Relaxed structures from a DFT study of Mn substituting for Al at the coincidence interface of Al-terminated θ-CuAl2(001) with N-terminated WC-type TaN(0001)

They can include metastable forms and reference structures, such as a clean host or a free molecule. Learned potentials proposed many of the starting structures, and made any amorphous part.

A slab (Al69Cu35MnN60Ta45, net moment 3.2 μB), relaxed in r2SCAN with the first 48 atoms held:
210
Lattice="6.0007 6.0007 0 -12.0015 6.0007 0 0 0 35.67" pbc="T T F"
Ta 0.441 1.294 13.439
Ta 2.414 3.296 13.401
Ta -6.003 5.741 13.444
Ta -8.792 6.501 13.379
Ta -3.972 7.672 13.428
Ta -4.737 10.483 13.443
Ta -2.379 2.1 13.466
Ta -5.167 2.895 13.484
Ta -0.363 4.107 13.478
Ta -3.17 4.881 13.535
Ta 4.445 5.267 13.467
Ta 1.62 6.073 13.479
Ta -1.151 6.881 13.515
Ta -6.811 8.509 13.485
Ta -2.006 9.705 13.464
N 0.851 2.896 14.829
N -1.916 3.66 14.823
N -4.884 4.519 14.79
N -7.643 5.353 14.808
N 0.045 5.705 14.819
N -10.351 6.089 14.806
N -2.757 6.54 14.824
N -5.588 7.357 14.766
N 2.057 7.645 14.844
N -8.462 8.091 14.787
N -3.585 9.213 14.848
N -1.157 0.886 14.882
N 2.834 4.846 14.869
N -6.291 10.122 14.871
N -0.752 8.518 15.038
Al -6.489 4.3 15.822
Al -5.239 8.851 15.843
Al -0.708 2.571 15.868
Al 3.184 6.413 15.864
Al -8.789 6.513 15.942
Al -2.411 8.03 15.896
Al -5.866 11.696 15.854
Al 2.431 3.262 15.98
Cu -4.394 6.072 15.993
Al 0.871 7.958 16.275
Cu -2.256 4.601 16.615
Al 0.235 5.35 16.665
Al -6.303 6.619 17.544
Al -4.516 4.263 17.617
Cu -1.063 0.654 17.703
Cu -2.762 2.56 17.84
Cu -3.429 9.233 17.809
Cu -8.434 8.206 17.868
N -1.25 0.968 6.515
N 0.751 2.969 6.51
N -2.046 3.766 6.535
N -4.841 4.563 6.535
N 2.753 4.971 6.513
N -7.643 5.363 6.508
N -0.045 5.766 6.534
N -10.449 6.167 6.499
N -2.842 6.563 6.536
N -5.645 7.365 6.512
N 1.956 7.767 6.533
N -8.447 8.169 6.498
N -0.841 8.562 6.533
N -3.644 9.365 6.512
N -6.45 10.17 6.506
Ta 0.403 1.316 7.564
Ta -2.394 2.114 7.592
Ta -5.192 2.912 7.6
Ta 2.405 3.318 7.561
Ta -0.393 4.114 7.589
Ta -3.191 4.912 7.605
Ta 4.405 5.317 7.573
Ta -5.994 5.714 7.578
Ta 1.607 6.115 7.591
Ta -8.796 6.516 7.553
Ta -1.191 6.912 7.602
Ta -3.994 7.715 7.579
Ta -6.795 8.516 7.566
Ta -1.992 9.714 7.578
Ta -4.796 10.516 7.564
N -1.177 0.893 9.141
N 0.822 2.896 9.135
N 2.827 4.899 9.139
N -7.568 5.285 9.136
N -10.377 6.09 9.124
N -5.571 7.291 9.14
N -8.372 8.095 9.124
N -3.567 9.287 9.14
N -6.373 10.092 9.134
N -1.975 3.694 9.162
N -4.768 4.488 9.163
N 0.027 5.695 9.161
N -2.766 6.486 9.165
N 2.027 7.694 9.161
N -0.768 8.487 9.162
Ta 0.423 1.292 10.541
Ta 2.426 3.294 10.534
Ta -8.775 6.49 10.525
Ta -6.774 8.494 10.546
Ta -4.773 10.489 10.542
Ta -2.374 2.093 10.57
Ta -5.172 2.892 10.581
Ta -0.375 4.093 10.568
Ta -3.172 4.889 10.588
Ta 4.429 5.293 10.554
Ta -5.972 5.692 10.555
Ta 1.628 6.094 10.569
Ta -1.17 6.891 10.585
Ta -3.97 7.686 10.554
Ta -1.968 9.687 10.557
N -1.175 0.89 11.993
N 0.82 2.891 11.978
N -1.981 3.698 12.025
N -4.779 4.498 12.026
N 2.835 4.899 11.992
N -7.58 5.293 11.98
N 0.025 5.701 12.018
N -10.387 6.095 11.968
N -2.764 6.479 12.026
N -5.59 7.309 11.982
N 2.022 7.7 12.018
N -8.379 8.102 11.964
N -0.774 8.499 12.023
N -3.571 9.291 11.986
N -6.373 10.095 11.997
Cu -10.683 7.272 17.718
Cu 2.161 6.4 18.086
Cu -0.388 3.382 18.168
Cu -6.938 3.857 18.217
Cu -6.056 9.09 18.201
Cu -3.796 6.679 18.251
Al -8.797 5.523 18.52
Al 3.873 4.602 18.874
Al -2.342 4.722 19.228
Al -1.682 7.634 19.219
Al -5.508 11.434 19.346
Al 0.289 5.628 19.522
Al 1.737 2.933 19.603
Al -4.43 2.508 19.701
Al -1.528 1.466 19.8
Al -5.579 5.423 19.816
Al -7.315 7.436 19.909
Al -4.35 8.588 19.931
Cu -0.54 3.554 20.632
Cu 2.401 6.337 20.606
Cu -9.588 6.599 20.582
Cu -6.533 3.337 20.685
Cu -3.497 6.387 20.717
Cu -6.487 9.538 20.712
Al 0.411 1.467 21.807
Al -7.603 5.414 21.802
Al 4.415 5.459 21.779
Al -2.682 2.535 21.904
Al -1.493 5.515 21.912
Al -2.524 8.44 21.944
Al -4.444 10.419 21.935
Al -4.521 4.363 22.027
Al 1.482 4.419 21.967
Al -5.633 7.354 22.04
Al 0.405 7.378 21.971
Al -8.635 8.541 22.033
Cu -0.565 3.462 23.04
Cu -6.546 3.418 23.145
Cu -9.613 6.43 23.149
Cu -3.529 6.435 23.123
Cu 2.405 6.426 23.139
Cu -6.536 9.45 23.214
Al -5.903 11.717 23.893
Al -1.728 1.629 24.12
Al -8.537 4.371 24.172
Al -2.616 4.382 24.214
Al 0.395 5.404 24.226
Al -4.427 8.488 24.235
Al 1.453 2.45 24.335
Al 3.395 4.358 24.263
Al -5.626 5.498 24.308
Al -7.583 7.39 24.28
Al -4.611 2.451 24.384
Al -1.545 7.404 24.409
Cu -0.523 3.416 25.578
Cu -6.682 3.452 25.635
Cu -3.631 6.537 25.564
Al -9.983 5.979 25.678
Al -6.168 9.859 25.792
Al 2.47 6.37 25.935
Al -0.849 0.695 26.302
Cu -2.826 2.731 26.253
Cu 1.964 4.016 26.334
Cu -5.846 7.443 26.267
Al -7.437 5.623 26.65
Cu 0.182 5.714 26.638
Cu -8.353 8.161 26.553
Mn -3.358 9.524 26.596
Al -4.735 4.564 26.75
Al -2.111 5.079 26.778
Cu 1.138 1.821 26.933
Cu -1.624 7.496 26.97
Cu 0.929 8.033 27.085
Al 4.113 4.611 27.764
Al -3.876 7.171 28.024
Al -0.376 3.451 28.113
Al -0.957 9.439 28.217
Al -9.459 6.068 28.339
Al -5.28 9.89 28.396
Al -2.672 1.52 28.563
Al 1.62 5.474 28.703
Al -7.02 7.825 28.71
Al -0.062 0.658 28.845
Al 2.362 2.84 28.821
Al -0.996 6.11 28.987
Al -3.2 4.161 29.075
Al -5.714 5.548 29.164

A slab (Al69Cu35MnN60Ta45, net moment 3.3 μB), relaxed in r2SCAN with the first 48 atoms held:
210
Lattice="6.0007 6.0007 0 -12.0015 6.0007 0 0 0 35.67" pbc="T T F"
Ta 0.441 1.294 13.439
Ta 2.414 3.296 13.401
Ta -6.003 5.741 13.444
Ta -8.792 6.501 13.379
Ta -3.972 7.672 13.428
Ta -4.737 10.483 13.443
Ta -2.379 2.1 13.466
Ta -5.167 2.895 13.484
Ta -0.363 4.107 13.478
Ta -3.17 4.881 13.535
Ta 4.445 5.267 13.467
Ta 1.62 6.073 13.479
Ta -1.151 6.881 13.515
Ta -6.811 8.509 13.485
Ta -2.006 9.705 13.464
N 0.851 2.896 14.829
N -1.916 3.66 14.823
N -4.884 4.519 14.79
N -7.643 5.353 14.808
N 0.045 5.705 14.819
N -10.351 6.089 14.806
N -2.757 6.54 14.824
N -5.588 7.357 14.766
N 2.057 7.645 14.844
N -8.462 8.091 14.787
N -3.585 9.213 14.848
N -1.157 0.886 14.882
N 2.834 4.846 14.869
N -6.291 10.122 14.871
N -0.752 8.518 15.038
Al -6.489 4.3 15.822
Al -5.239 8.851 15.843
Al -0.708 2.571 15.868
Al 3.184 6.413 15.864
Al -8.789 6.513 15.942
Al -2.411 8.03 15.896
Al -5.866 11.696 15.854
Al 2.431 3.262 15.98
Cu -4.394 6.072 15.993
Al 0.871 7.958 16.275
Cu -2.256 4.601 16.615
Al 0.235 5.35 16.665
Al -6.303 6.619 17.544
Al -4.516 4.263 17.617
Cu -1.063 0.654 17.703
Cu -2.762 2.56 17.84
Cu -3.429 9.233 17.809
Cu -8.434 8.206 17.868
N -1.25 0.968 6.515
N 0.751 2.969 6.51
N -2.046 3.766 6.535
N -4.841 4.563 6.535
N 2.753 4.971 6.513
N -7.643 5.362 6.508
N -0.045 5.766 6.534
N -10.449 6.167 6.499
N -2.842 6.563 6.536
N -5.645 7.365 6.512
N 1.956 7.767 6.533
N -8.447 8.169 6.498
N -0.841 8.562 6.533
N -3.644 9.365 6.512
N -6.45 10.17 6.506
Ta 0.403 1.316 7.564
Ta -2.394 2.114 7.592
Ta -5.192 2.912 7.6
Ta 2.405 3.318 7.561
Ta -0.393 4.114 7.589
Ta -3.191 4.912 7.605
Ta 4.405 5.317 7.573
Ta -5.994 5.714 7.578
Ta 1.607 6.115 7.591
Ta -8.796 6.516 7.553
Ta -1.191 6.912 7.603
Ta -3.994 7.715 7.579
Ta -6.795 8.516 7.566
Ta -1.992 9.714 7.578
Ta -4.796 10.515 7.564
N -1.177 0.893 9.141
N 0.822 2.896 9.135
N 2.827 4.899 9.139
N -7.568 5.285 9.136
N -10.377 6.09 9.124
N -5.571 7.291 9.14
N -8.372 8.095 9.125
N -3.567 9.287 9.14
N -6.373 10.092 9.134
N -1.975 3.694 9.162
N -4.768 4.488 9.163
N 0.027 5.695 9.161
N -2.766 6.486 9.165
N 2.027 7.694 9.161
N -0.768 8.487 9.162
Ta 0.423 1.292 10.541
Ta 2.426 3.294 10.535
Ta -8.775 6.49 10.525
Ta -6.774 8.494 10.546
Ta -4.773 10.489 10.542
Ta -2.374 2.093 10.57
Ta -5.172 2.892 10.581
Ta -0.375 4.093 10.568
Ta -3.172 4.889 10.588
Ta 4.429 5.293 10.554
Ta -5.972 5.692 10.555
Ta 1.628 6.094 10.569
Ta -1.17 6.891 10.585
Ta -3.97 7.686 10.554
Ta -1.968 9.687 10.557
N -1.175 0.89 11.993
N 0.82 2.891 11.978
N -1.98 3.698 12.025
N -4.779 4.498 12.026
N 2.835 4.899 11.992
N -7.58 5.293 11.98
N 0.025 5.701 12.018
N -10.387 6.095 11.968
N -2.763 6.479 12.026
N -5.59 7.309 11.982
N 2.022 7.7 12.018
N -8.379 8.103 11.964
N -0.774 8.499 12.023
N -3.571 9.291 11.986
N -6.373 10.095 11.997
Cu -10.681 7.277 17.732
Cu 2.159 6.399 18.082
Cu -0.385 3.384 18.166
Cu -6.934 3.859 18.207
Cu -3.798 6.683 18.244
Cu -6.069 9.101 18.197
Al -8.79 5.521 18.521
Al 3.872 4.616 18.911
Al -2.341 4.73 19.22
Al -1.687 7.642 19.207
Al -5.499 11.424 19.338
Al 0.289 5.636 19.518
Al 1.733 2.949 19.62
Al -4.42 2.519 19.699
Al -1.497 1.472 19.807
Al -5.583 5.442 19.805
Al -7.318 7.444 19.915
Al -4.374 8.596 19.925
Cu -0.538 3.564 20.631
Cu 2.416 6.338 20.593
Cu -9.596 6.615 20.569
Cu -6.538 3.354 20.658
Cu -3.501 6.404 20.7
Cu -6.497 9.545 20.725
Al -7.623 5.438 21.819
Al 4.473 5.5 21.805
Al 0.415 1.459 21.864
Al -2.672 2.549 21.902
Al -1.509 5.528 21.898
Al 0.385 7.399 21.941
Al -2.56 8.491 21.908
Al -4.478 10.458 21.946
Al -4.516 4.371 21.994
Al 1.47 4.441 21.977
Al -8.63 8.547 22.046
Al -5.65 7.379 22.054
Cu -0.57 3.491 23.036
Cu -6.576 3.469 23.094
Cu -3.559 6.458 23.092
Cu 2.384 6.467 23.112
Cu -9.604 6.464 23.156
Cu -6.54 9.463 23.244
Al -1.64 1.553 24.07
Al 3.389 4.436 24.119
Al -5.775 11.645 24.081
Al -8.617 4.417 24.194
Al -2.632 4.39 24.192
Al 0.288 5.518 24.213
Al -4.606 2.47 24.321
Al 1.484 2.494 24.315
Al -5.588 5.48 24.296
Al -7.575 7.379 24.332
Al -1.64 7.519 24.293
Al -4.508 8.491 24.296
Cu -0.519 3.422 25.526
Cu -3.566 6.506 25.548
Cu -6.61 3.396 25.566
Al 2.518 6.372 25.827
Al -6.518 9.729 25.971
Al -10.056 5.895 26.13
Cu -2.829 2.712 26.178
Al -0.743 0.95 26.389
Cu -5.735 7.345 26.367
Cu 2.824 4.08 26.474
Al -7.402 5.481 26.515
Mn -3.243 9.309 26.506
Al -2.015 5.025 26.744
Cu 0.403 5.445 26.687
Cu 1.317 2.195 26.789
Al -4.672 4.484 26.751
Cu -1.447 7.387 26.803
Cu -8.24 7.785 26.75
Cu 0.999 7.896 27.165
Al -3.653 7.061 28.034
Al -0.351 3.455 28.184
Al -0.929 9.36 28.154
Al 4.513 5.064 28.251
Al -4.842 10.271 28.355
Al -2.563 1.727 28.537
Al 1.86 5.523 28.666
Al -6.614 8.279 28.661
Al 0.503 0.914 28.798
Al 2.659 2.926 28.817
Al -8.748 6.162 28.785
Al -0.822 6.166 28.915
Al -5.837 5.707 28.956
Al -3.104 4.38 29.158
